Computed values

At the DFT (PBE) level, a neutral Co vacancy in CoNiSi4 in R-3m (24-atom cell) shows a D(E) averaged from about 0.4 eV below to about 0.4 eV above E_F of 0.249 states/eV per atom.
At the DFT-LDA level, silicon carbide in I4/mmm, tetragonal (+2% biaxial strain in the (001) plane) (remark: doubtful) shows a D(E) averaged from about 0.4 eV below to about 0.4 eV above E_F of 0.131 states/eV per atom.
At the PET-MAD-S 1.6 (machine-learned potential) level, L10 AgPd in P4/mmm, tetragonal shows an elastic-constant Debye temperature T_D of 254.5 K.
At the optB88-vdW level, CoRu2Ni2Si10 in Imm2 (remark: doubtful: it includes the strain energy of another functional's geometry) shows a formation energy from the elements of -0.3 eV/atom.
At the rev-vdW-DF2 level, a sheet of ordered PtS0.5Se1.5 in P2/m, monoclinic (2-layer-thick film) shows an E_vac − E_VBM of 5.3 eV.
At the HSE06@PBE level, the (110) surface of zinc-blende GaN in F-43m (9.7 Å film) shows an electron affinity of 4.0 eV. As measured, GaN (P63mc) has an electron affinity of 4.1 eV (n-type).
According to r2SCAN meta-GGA, C substituting for N in Na2NBr in P-6m2, hexagonal (substituted fraction x = 1/8) has a substitution energy E_sub of -0.4 eV.
According to DFT (PBE), monoclinic Ba2BiTaO6 has a formation energy from the elements of -2.6 eV/atom.
According to spline MEAM (force field), tungsten (110) (9.0 Å thick layer) has a surface energy of 2.9 J m-2. Measurements on W (bcc, Im-3m) find a mean surface energy of 2.8 J/m².
At the PET-MAD-S 1.6 (machine-learned potential) level, GaAlS3 (010) in Cm, monoclinic (5.4 Å thick layer) shows a surface energy of 0.3 J m-2.
According to DFT (PBEsol), TaNO (001) in C2/m, monoclinic (12.8 Å thick layer) has a mean NN distance of 1.937 Å, a film thickness (nucleus to nucleus) of 11.09 Å and a separation of the closest pair of atoms of 1.871 Å.
According to DFT (PBE), a neutral As-on-Sb antisite (site 1 of 2) in Ga5P2AsSb2 in Cm (30-atom cell, from the pure elements) (remark: doubtful: it includes the strain energy of another functional's geometry) has a formation energy E_f of -0.8 eV.
According to DFT-LDA, NbW3S8 in Pm, monoclinic (remark: doubtful: it includes the strain energy of another functional's geometry) has a formation energy from the elements of -0.9 eV/atom.
According to EAM (force field), Fe5Ni2 in C2/m, monoclinic (remark: without LO-TO splitting) has a highest Γ-point phonon frequency of 275 1/cm.
According to HSE06@PBE, a sheet of beta-H2CdO2 (3-layer-thick film) has a theoretical direct band gap of 3.563 eV.
At the DFT (PBE) level, a neutral Ga vacancy (site 4 of 4) in Ga2AlN3 in Cm (24-atom cell, from the pure elements) (remark: doubtful: it includes the strain energy of another functional's geometry) shows a formation energy E_f of 7.2 eV.
According to DFT (PBEsol), a neutral Ta vacancy (site 1 of 3) in TaNbCN in Pm, monoclinic (24 atoms/cell) has a mean radial shift ⟨Δr⟩ of the defect's first neighbours (negative if inward) of 0.009 Å and a maximum change in position of a host atom of 0.155 Å.
According to DFT (PBE), Sb substituting for Ti in BaFe2TiO6 in R3, rhombohedral (substituted fraction x = 1/4) has an a-axis length of 5.422 Å, a c-axis lattice parameter of 14.58 Å, a ⟨d_NN⟩ (dopant site, 6-fold coordination) of 2.047 Å and a lattice volume change on a per-atom basis of 2.025 %.
According to DFT (PBEsol), MgZnO2 in P-4m2 has a bulk modulus of 131 GPa.
At the vdW-DF-cx level, a sheet of arsenic(III) sulfide shows an electron affinity of 3.4 eV.
According to DFT (PBEsol), orthorhombic dinickel germanide (010) (3.8 Å thick layer) has a workfunction of 4.8 eV.
According to DFT (PBEsol), zirconium disilicide (110) in Fddd, orthorhombic (8.8 Å thick layer) has a workfunction of 3.6 eV. Experimentally, ZrSi2 (Cmcm) has a work function of 3.9 eV (approximate mid-value of reported values).
At the DFT (PBE) level, β-tin (100) (14.8 Å thick layer) shows a surface energy of 0.4 J m-2. Measurements on Sn (I41/amd) find a mean surface energy of 0.673 J/m² (at melting point, in vacuum, zero creep).
According to SCAN, N substituting for O (next to 2 Ir and 1 Ru) in HfRu2IrO8 in P2/m (12.5% N) has a D(E) averaged from about 0.4 eV below to about 0.4 eV above E_F of 0.479 states/eV per atom.